SiCl3F* → SiCl3* + F* on Si-terminated HfSi(210) (b < c < a) by harmonic transition-state theory on r2SCAN+rVV10//rev-vdW-DF2 (remark: the same calculation in rev-vdW-DF2 missed its lab check on barriers; the path may rise further; only an estimate, as no saddle converged; further bonds break past the saddle) -> log₁₀ of the forward rate constant kf (s⁻¹) at 200 °C 11.3, log₁₀ of the forward rate constant kf (s⁻¹) at 300 °C 11.4, log₁₀ of the forward rate constant kf (s⁻¹) at 400 °C 11.5, log10 of the site-normalized backward rate constant in s⁻¹ at unit coverages, 300 °C -3.2, log10 of the fraction of gas-phase collisions with the surface that lead to reaction at 300 °C -0.1
hydroxylated beta-Ga2O3 (010) surface with 5.8 terminal and 5.8 bridging OH groups per square nanometre, reaction O-GaCl2* + H2O → O-GaCl(OH)* + HCl (co-reactant's ligand exchange; following O-H* + GaCl3 → O-GaCl2* + HCl; the grafted Ga is bonded to one O and two OH of the surface), 1.37 nm² cell by transition-state theory on ωB97M-V//r2SCAN+rVV10 (remark: r2SCAN+rVV10 missed its lab check on barriers; the barrier may be largely the molecule's release from another site; the saddle may be that of another motion) -> log10 of the reaction rate per free site in s⁻¹ from the gas at 1 Torr and 200 °C -4.4, log10 of the reaction rate per free site in s⁻¹ from the gas at 1 Torr and 300 °C -3.4, log10 of the reaction rate per free site in s⁻¹ from the gas at 1 Torr and 400 °C -2.7, lg(k/s⁻¹), adsorbed state → TS, at 100 °C -6.4, lg(k/s⁻¹), adsorbed state → TS, at 200 °C -2.5, lg(k/s⁻¹), adsorbed state → TS, at 300 °C 0.1
breakdown of RuH(PF3)2 already adsorbed on Al/Ru-terminated RuAl(110) into RuH(PF3)* and PF3* by r2SCAN+rVV10//rev-vdW-DF2 (remark: the same calculation in rev-vdW-DF2 missed its lab check; the slab's lower magnetic state isn't used) -> reaction barrier measured from the adsorbed reactant 0.36 eV
β-Si3N4(0001) (NH2: 6.0/nm², NH: 6.0/nm²), reaction N-Si(SiCl3)Cl2* + NH2 → N-Si(SiCl3)Cl(NH2)* + Cl (ligand's substitution by a radical; following N-H* + Si2Cl6 → N-Si(SiCl3)Cl2* + HCl; the grafted Si is bonded to one NH of the surface; SiCl3 = trichlorosilyl), 1.50 nm² cell by transition-state theory on rev-vdW-DF2//r2SCAN+rVV10 (remark: not checked against measurements; a barrierless path may exist) -> log10 of the reaction rate per free site (s⁻¹) from the gas phase at 1 Torr and 400 °C 0.5, lg k (k in s⁻¹) from the initial state at 100 °C 6.7, lg k (k in s⁻¹) from the initial state at 200 °C 7.7, lg k (k in s⁻¹) from the initial state at 300 °C 8.3